Calculated properties

Na₂TaNbO₆ [P4/m], +1% biaxial strain in the (001) plane by PBE (remark: doubtful) => hole mass (harmonic mean over directions) 1.712 m_e
Lu₂Si₂O₇ [C2/m] by PBEsol => hole mass (harmonic mean over directions) 2.598 m_e
W₃MoSSe₇ [P3m1], +1% biaxial strain in the (0001) plane by optB88-vdW => hole mass (harmonic mean over directions) 0.932 m_e
AlBN₂ [P3m1] by r2SCAN => hole mass (harmonic mean over directions) 0.786 m_e
LuBiAl2O6 [R3], -2.4% biaxial strain in the (0001) plane by mBJ => hole mass (harmonic mean over directions) 1.794 m_e
ordered MoSe₁.₅Te₀.₅ [P3m1], +1.2% biaxial strain in the (0001) plane by PBE+D3(BJ) (remark: doubtful: the gap is so narrow that the bands may be inverted) => hole mass (harmonic mean over directions) 1.105 m_e
Cd3Zn3STe5 [Cm], -1% biaxial strain in the (001) plane by GLLB-SC => hole mass (harmonic mean over directions) 0.257 m_e
MgZn₂O₃ [P3m1] by rev-vdW-DF2 (remark: doubtful) => hole mass (harmonic mean over directions) 0.619 m_e
Al₂TaNbO₈ [C2] by r2SCAN => hole mass (harmonic mean over directions) 1.053 m_e
TaSbO5 [Amm2] by TPSS => hole mass (harmonic mean over directions) 1.998 m_e
Sb4S3Se3 [Pm], +1% uniaxial strain along [010], other dimensions held by LDA => hole mass (harmonic mean over directions) 0.939 m_e
Cd₂HfTiO₆ [R3] by PBE => hole mass (harmonic mean over directions) 1.504 m_e